{"formula": "SiH(CH3)3 + Si2H6 → CH3Si(CH3)2SiH3 + SiH4 (silylation, gas phase)", "xc": "ωB97M-V//ωB97X-D3(BJ)", "remark": "not checked against measurements", "298 K reaction enthalpy [kJ/mol]": 2.9, "Gibbs free energy of the products relative to the reactants at 100 °C and 1 bar [kJ/mol]": 6.5, "Gibbs free energy of the products relative to the reactants at 200 °C and 1 bar [kJ/mol]": 7.8, "Gibbs free energy of the products relative to the reactants at 300 °C and 1 bar [kJ/mol]": 9.2, "Gibbs free energy of the products relative to the reactants at 400 °C and 1 bar [kJ/mol]": 10.6}
{"formula": "butanal adsorbed on 4H-SiC(0001), with one OH on each top Si atom", "case": "coverage 1.02 per nm², intact", "xc": "r2SCAN+rVV10", "remark": "an idealized termination", "Bader charge on the adsorbate (net, positive for electron loss) [e]": 0.01, "change in vacuum level on adsorption [eV]": -0.37}